DFT results

r2SCAN run on ScMg11Hg [C2/m] finished: net spin moment = 0.00 Bohr magnetons per atom
r2SCAN run on MgZn2As2 [P-3m1] finished: net spin moment = 0.00 Bohr magnetons per atom